a single Cu adatom on W(110) with Pd in a quarter of its top layer by RPBE (remark: the same calculation in r2SCAN+rVV10 missed its lab check on metal adatoms; the added element's arrangement is assumed) => adatom adsorption energy, E_ads = E(slab+atom) − E(slab) − E(atom) -3.054 eV
OH-covered a-SiO2 with 4.1 OH nm⁻², reaction O-H* + SiH3(NMe2) → O-SiH3* + HNMe2 (first ligand exchange), 1.45 nm² supercell by transition-state theory on HSE06-D3(BJ)//r2SCAN+rVV10 (remark: r2SCAN+rVV10 missed its lab check on barriers; a lower path may exist; one patch of a glass that a learned potential made; the products lie above the transition state) => log10(rate/s⁻¹) per free site from the gas at 1 Torr, 300 °C 4.6, log10(rate/s⁻¹) per free site from the gas at 1 Torr, 400 °C 3.9, log10(k/s⁻¹) from the adsorbed state at 100 °C 9.0, log10(k/s⁻¹) from the adsorbed state at 200 °C 9.6, log10(k/s⁻¹) from the adsorbed state at 300 °C 9.9, log10(k/s⁻¹) from the adsorbed state at 400 °C 10.2
AlN(10-10), with one OH on each top Al and one H on each top N, after adsorbing 1.1 HF per nm², removal of one surface atom as NH3(g), 0.93 nm² cell by r2SCAN+rVV10 (remark: not checked against measurements; a rebuilt layer, which a real surface needn't reach; an upper bound; the starting surface has a lower form) => E_removal (easiest site found, any ligands from the surface) 0.58 eV
B1 MgO, N incorporated on the O sublattice, net charge: +1, number of unpaired electrons: 2 by HSE06 => on-site IFC of N (softest axis) 6.8 eV/Å², on-site force constant of N along the intermediate principal axis 6.8 eV/Å², N self-force constant along the stiffest principal axis 11.0 eV/Å²
baddeleyite-type HfO2, defect pair of an O interstitial and an O interstitial, charge +2, C1 symmetry, atom: the defect's O with the longer distance to its nearest O, with 1 O and 3 Hf as neighbours by r2SCAN => largest eigenvalue of the on-site force-constant matrix (all other atoms held fixed) 25.5 eV/Å², middle eigenvalue of the on-site force-constant matrix with all other atoms held fixed 10.5 eV/Å², minimum principal value of the onsite force-constant tensor Φ_ii (all other atoms clamped) 3.83 eV/Å²
bare Ru(0001), ordered monolayer of the carboxylic acid C11H5F17O2 (R-COOH → RCOO* + ½ H2, R = 1H,1H,2H,2H-perfluorodecyl), 2.27 molecules per nm², 1 per cell by optB88-vdW on rev-vdW-DF2 geometries (remark: this kind of calculation missed its lab check; such changes were mostly too negative; noisy by about 0.05 eV) => change in work function after coating (Δφ) -0.69 eV
TiO2/ZrO2 superlattice (rutile phase, (101) stacking), layer thicknesses of 2 and 1 cation planes, stress-free P21/c structure, axes labeled as in ideal rutile by PBEsol on r2SCAN+rVV10 geometries (remark: not checked against measurements; the rutile cell can't hold a distortion that may lower it) => a-axis Born effective charge averaged over the Ti atoms 5.88 e, site-averaged b-axis Born effective charge of titanium 6.23 e, ⟨Z*_cc⟩ of Ti 6.77 e, a-axis Born effective charge averaged over the Zr atoms 5.59 e, site-averaged b-axis Born effective charge of zirconium 5.63 e, ⟨Z*_cc⟩ of Zr 7.52 e
YAlGe (Cmcm, orthorhombic), r2SCAN-relaxed structure, a < c < b by r2SCAN + Boltzmann transport with a constant mean free path (remark: this method missed its lab check; a component's sign depends on the scattering that is assumed; so anisotropic that a polycrystal's value can lie far from the mean) => weak-field ordinary Hall coefficient at 295 K with the magnetic field along the a axis 0.752 ×10⁻¹⁰ m³/C, ordinary low-field Hall coefficient R_H for B ∥ b at 295 K (negative for electrons) 0.382 ×10⁻¹⁰ m³/C, ordinary Hall coefficient R_0 in the low-field limit (T = 295 K, H ∥ c, negative for electrons) 10.9 ×10⁻¹⁰ m³/C, ordinary R_H at 295 K (low-field limit, directional average, negative if electron-like) 4.03 ×10⁻¹⁰ m³/C
ordered Hf0.5Zr0.5O2 (Pc, monoclinic), Fe incorporated on the Hf sublattice, polar orthorhombic phase, Hf and Zr in alternate (001) planes, charge +2, spin 2, about C1 symmetry, nucleus: Hf with 7 O at 2.10 to 2.23 Å, 3.7 Å from the atom with the most spin by PBEsol on HSE06 geometries (remark: hardly checked against measurements for such a metal; a lower, rearranged state exists; the ground state is unsure; the isotropic part lacks core polarization) => isotropic hyperfine coupling constant of ¹⁷⁷Hf -3.01 MHz, dipolar ¹⁷⁷Hf hyperfine coupling constant T (A∥ = a_iso + 2T) -0.05 MHz
Ni-site Cu at the [1-10] symmetric tilt Σ3 (112) grain boundary in CsCl-type NiAl, substitutional at a Ni site 2.4 Å from the GB plane, one solute per 0.80 nm² by r2SCAN (remark: not checked against measurements) => solute segregation energy, referenced to a substitutional site in bulk NiAl (negative values favour segregation) 0.05 eV
RhCl(CO)2 + (CH3)2NNH2 → Rh(CH3N(CH3)NH)(CO)2 + HCl (protonolysis, gas phase) by ωB97X-D3(BJ) => length of the reacting Rh–Cl bond in the first reactant 2.24 angstrom, Mayer bond order (MBO) of the reactive Rh–Cl bond in the first reactant 0.84, Hirshfeld atomic charge on rhodium in reactant 1 0.27 e, length of the hydrogen–nitrogen bond that reacts in the second reactant 1.01 angstrom, H-N Mayer BO (reacting bond, reactant 2) 0.99
bare Cu(111) vs. methylated a-SiO2 as a SiOCH model (2.8 nm⁻² Si-CH3, 1.4 nm⁻² OH), initial uptake of RuO4 after the inhibitor hexafluoroacetylacetone (enol) (100 Pa; a layer with a one-molecule gap in each cell wherever it stays), at 10 Pa precursor by transition-state theory on optB88-vdW//r2SCAN+rVV10 (no better than guessing on published processes) (remark: r2SCAN+rVV10 missed its lab check on sticking probabilities; first steps on ideal surfaces, not a film's selectivity; one patch of a glass that a learned potential made; the slab may have a lower form; this approach missed its lab check on selectivity; uptake on Cu(111) may be too high; uptake on SiOCH may be too low) => log10 of the relative uptake rate on Cu(111) versus SiOCH at 150 °C 12.0, log10 of the relative uptake rate on Cu(111) versus SiOCH at 250 °C 10.5, log10 of the relative uptake rate on Cu(111) versus SiOCH at 350 °C 9.5
amorphous In-Ga-Zn-O (In:Ga:Zn = 5:1:3), O atom (bonded to 3 In and 1 Zn; 3.23 Å from the defect) at an O vacancy (charge +2; the missing O was bonded to 3 In and 1 Zn; nearest metals Zn at 2.1 Å, In at 2.5 Å, In at 2.8 Å, In at 2.9 Å and Zn at 3.2 Å) by HSE06 on r2SCAN geometries (remark: such values missed their lab check; a learned potential made the glass; includes a lasting rearrangement of the glass) => ¹⁷O quadrupolar coupling constant C_Q -2.68 MHz
the gas-phase dissociation GeCl2(NH2)2 → GeCl2(NH2) + NH2 by ωB97M-V//ωB97X-D3(BJ) (remark: not checked against measurements) => BDE(0 K) 3.61 eV
gas-phase dissociation MoCp(CO)(NO) → Mo(CO)(NO) + Cp by PBE0-D3(BJ)//ωB97X-D3(BJ) (remark: not checked against measurements; the double hybrid and the other functionals disagree; a ground state's spin is unsure) => BDE(0 K) 4.42 eV
gas-phase reaction SiMe2(NMe2)2 + NH3 → SiMe2(NH2)(NMe2) + HNMe2 by r2SCAN-D4//PBE0-D3(BJ) (remark: not checked against measurements) => ΔrH(298 K) 3.0 kJ/mol
the reaction AlHCl2* → AlHCl* + Cl* on Al-terminated γ-TiAl(110) by RPBE//rev-vdW-DF2 => activation energy from the adsorbed reactant 0.38 eV, transition-state energy relative to the gas-phase reactant -0.96 eV
*SiI3OH → *SiI3 + *OH on the Si-terminated (112) facet of tetragonal-phase WSi2 by harmonic transition-state theory on RPBE//rev-vdW-DF2 (remark: a lower path, on which other bonds change too, may exist; only an estimate, as no saddle converged; further bonds break past the saddle; the reactant is unbound in this method, so this means little) => log10 k_fwd (s⁻¹) at 200 °C 7.4, log10 k_fwd (s⁻¹) at 300 °C 8.3, log10 k_fwd (s⁻¹) at 400 °C 8.9
melt-quenched amorphous InGaZnO4 (quench rate 270 K/ps), O atom (bonded to 2 In and 1 Zn; 3.61 Å from the defect) at an O vacancy holding two H (charge 0; as two H on metals; the missing O was bonded to 2 In and 1 Ga; nearest metals Ga at 1.8 Å, In at 2.3 Å, Zn at 2.8 Å, In at 2.9 Å and Zn at 3.5 Å) by r2SCAN (remark: such values missed their lab check; a learned potential made the glass; includes a lasting rearrangement of the glass) => ¹⁷O quadrupolar coupling constant C_Q 4.24 MHz, EFG tensor asymmetry 0.61
Ca-Ge co-doped wurtzite AlN with 25% Ca and 25% Ge on the cation sites, relaxed lattice parameters and positions (zero stress), one Al24Ca12Ge12N48 SQS, no configurational averaging by r2SCAN+rVV10 => mean Z*_⊥(Al), perpendicular to c 2.62 e, mean Born dynamical charge of Al along [0001] or [001] (c axis) 2.72 e, mean Z*_⊥(Ca), perpendicular to c 2.17 e, mean Born dynamical charge of Ca along [0001] or [001] (c axis) 2.25 e, mean Z*_⊥(Ge), perpendicular to c 3.11 e, mean Born dynamical charge of Ge along [0001] or [001] (c axis) 3.13 e
Ge (Fd-3m, cubic), Ge-site Al at the (111) ESF, q = 0, incl. its charge carrier as under heavy doping, this site minus the bulk site by PBEsol on rescaled r2SCAN geometries (VASP) (remark: not checked against measurements) => relative energy of the site with local cubic stacking at a distance of 1.2 Å from the middle of the fault -0.022 eV, segregation energy in a hexagonally stacked layer 2.0 Å from the fault centre -0.016 eV
dissociation of adsorbed AlH3Cl into AlH3* and Cl* on Al-terminated θ-CuAl2(001) by rev-vdW-DF2 => length of the breaking Al-Cl bond in the transition state 4.17 angstrom, imaginary frequency of the transition state (magnitude, rigid slab) 58 cm-1, zero-point energy correction to the forward activation energy -0.04 eV
atomic Cl adsorbed on bare Rh(111), coverage 1.01 per nm² by r2SCAN+rVV10 (remark: this method missed its lab check) => binding energy to the surface (negative if bound) -3.78 eV, E_ads (vs. ½ Cl2) -2.47 eV
amorphous Si3N4 surface with 4.3 NH2 nm⁻² and 4.3 NH nm⁻², reaction C3H7Cl2Si* + H2O → C3H8Cl2OSi + H* at a full inhibitor layer of trichloro(propyl)silane (bound by Si(nPr)Cl3 + H* → SiC3H7Cl2* + HCl; 2.6 per nm²), cell footprint 1.16 nm², gas pressure set to 10 Pa by transition-state theory on ωB97M-V//r2SCAN+rVV10 (remark: r2SCAN+rVV10 missed its lab check on layers' densities and losses; a higher saddle may lie on the way; its edge-sharing tetrahedra may be unusually reactive; one patch of a glass that a learned potential made; the loss may only thin the layer; the slab has a lower form) => log10 of net reaction events per site per second at 150 °C, disregarding competing reactions -10.1, log10 of net reaction events per site per second at 250 °C, disregarding competing reactions -8.0, log10 of net reaction events per site per second at 350 °C, disregarding competing reactions -6.6, log10 of net reaction events per site per second at 450 °C, disregarding competing reactions -5.6
wurtzite-type AlN containing Hf at 6.25% of cation sites and charge-balancing cation vacancies at 2.08% of cation sites, (0001) film, biaxial strain ε = -3%, one quasi-random cation arrangement in an Al44Hf3N48 cell by PBEsol (remark: not checked against measurements) => piezoelectrically stiffened longitudinal sound velocity along the c axis 9.95 km/s
product complex for the gas-phase ligand-exchange reaction NbF5 + Si2H6 → NbHF4 + SiH3SiH2F, total electron spin 0 by PW6B95-D3(BJ)//ωB97X-D3(BJ) (remark: not checked against measurements) => ΔH(298 K) relative to separated reactants 12.8 kJ/mol
amorphous In-Ga-Zn-O (In:Ga:Zn = 4:2:3), O atom (neighbours Zn at 1.91 Å (which has 4 O), Zn at 1.92 Å (4 O), Zn at 2.01 Å (4 O), Zn at 2.02 Å (5 O); 2.46 Å from the defect) at interstitial H (charge 0; as H on metal; nearest metals Zn at 1.8 Å, In at 2.0 Å, Zn at 3.1 Å, In at 3.1 Å and Zn at 3.1 Å) by LAK on r2SCAN geometries (remark: a learned potential made the glass; the structure isn't a minimum in HSE06; this form is never the stable one in HSE06) => s-projected atomic spin population (PAW sphere) 0.003 electrons, p-orbital spin population in the atom's PAW sphere 0.081 electrons
ordered Ga0.125Al0.875N (Cm, monoclinic), Ru incorporated on the Al sublattice, ordered compound, not a random alloy, Wyckoff site 4b, 4 × N at d_avg = 1.89 Å by DD-RSH-CAM => most positive thermodynamically stable charge state 3 e, lowest stable charge state q -2 e
N-decorated O vacancy near the interface of amorphous HfO2 on amorphous InGa3Zn2O8, at a depth of 1.0 Å in amorphous HfO2 from interface 1 by r2SCAN (remark: one site in one model; includes a wider rearrangement of the stack; not checked against measurements) => binding energy of N relative to a free N atom (positive if bound), charge state +1 before and after binding 4.49 eV
amorphous In-Ga-Zn-O (In:Ga:Zn = 5:1:6), O atom (bonded to 2 In and 1 Ga; to 3 In and 1 Ga without the defect; 3.43 Å from the defect) at interstitial H (charge -1; as H on metal; nearest metals In at 1.9 Å, Zn at 1.9 Å, Zn at 2.4 Å, In at 2.5 Å and Ga at 3.2 Å) by r2SCAN (remark: such values missed their lab check; a learned potential made the glass; usually not the lowest form at this charge) => ¹⁷O quadrupolar coupling constant C_Q -3.62 MHz, EFG tensor asymmetry 0.57
perovskite polymorph of BaZrO3, (001) thin film, 0% in-plane biaxial strain, C2/m, pseudocubic setting with a ≤ b, single domain, clamped cell, 0 K by PBEsol (remark: not checked against measurements; its symmetry isn't settled) => minimum principal static relative permittivity 51.5, middle eigenvalue of the static dielectric tensor 59.3, largest principal zero-frequency dielectric constant 59.8
scission of the Si-N bond of Si(NHSiH3)2(NH2)-NHSiH3 (a Si3N4 model cluster) by HF2⁻ in aqueous solution, 3 additional explicit water molecules, 1 M etchant, associative mechanism by PBE0-D3(BJ)/SMD//B3LYP-D4 (remark: this method missed its lab check; the change with temperature is unreliable; probably overstates the barrier, as another protonated group would leave first; ωB97M-V's Si-N barriers are far below those from measured etch rates) => log10 k (Eyring, per bond, k in s⁻¹, 80 °C, 1 M etchant) 2.5